r2SCAN+rVV10 run on amorphous Al₂O₃ with 7.2 OH groups/nm², surface Al atom (bonded to 4 O, and to Cl of the adsorbate; 1.5 Å below the adsorbate-free surface's top heavy atom) beside reacted HCl (split into Cl (on Al) and H (on O)), coverage = 0.90/nm2 (remark: one small patch, and a learned potential made the glass; the surface is metastable, as it has a lower form; other products may be lower) finished: minimum Al–O bond length = 1.77 angstrom, largest bonded Al–O distance = 2.08 angstrom, d(Al–Cl_ads) = 2.15 angstrom